DFT results

crystal, space group, system, method, result, measured
VSb2O4, P42/mbc, -, r2SCAN, shear modulus 30 GPa; Young's modulus 78 GPa, -
trivanadium heptoxide, "P1, no. 1", -, r2SCAN, formation energy -2.5 eV/atom, V3O7 (C2/c): formation enthalpy = -2327.9 kJ/mol (298 K)
(1 0 2)-oriented YThCrCoSi4 surface, "Pmmn, no. 59", -, r2SCAN, work function 3.3 eV, -
V2AgAl, P4/nmm, -, r2SCAN, largest atomic moment 1.93 μB; magnetisation 0.00 T; size of the spin polarisation at Fermi level 0.00 %; lead of parallel spins over the best other order -251 meV per magnetic atom, -
Mo13P3N12, "P-62m, no. 189", -, r2SCAN+rVV10, formation energy -0.4 eV/atom, -
LuZrMnB6, "Pmma, no. 51", -, r2SCAN, bulk modulus 228 GPa, -
Co2FeRuS5, "Cm, no. 8", -, r2SCAN+rVV10, density 4.85 g/cm³; energy above competing phases 211 meV/atom; cohesive energy 4.49 eV/atom; states at Fermi level 0.38 per eV per atom, -
MgAl2SiO6, "Pbca, no. 61", -, r2SCAN, theoretical band gap 5.2 eV, -
Nb2CoPd9, "I4/mmm, no. 139", -, r2SCAN, theoretical band gap 0.0 eV, -
manganese(II) oxide, "Pca21, no. 29", transition: Néel, "HSE06 fit to orders, Monte Carlo", Néel temperature by the fit to orders in HSE06 195 K, "MnO (rock-salt, Fm-3m): Néel temperature = 116 K (neutron diffraction)"
SrMg2O3, Cmcm, -, r2SCAN, density 4.03 g/cm³; energy above competing phases 294 meV/atom; cohesive energy 4.97 eV/atom, -
Ta3Pt4C, "Pm, no. 6", -, r2SCAN, net magnetic moment 0.0 μB/atom, -
CoHf2O5, "Cmc21, no. 36", -, r2SCAN+U, volume 13 Å³/atom, -
Ca2FeRhO6, "P21/c, no. 14", -, r2SCAN+U, formation energy -2.1 eV/atom, -
C3H, R-3m, -, r2SCAN+rVV10, density 2.55 g/cm³; energy above competing phases 59 meV/atom; cohesive energy 6.39 eV/atom, -
PbCuO2, P-3m1, -, r2SCAN+U+rVV10, bulk modulus 32 GPa, -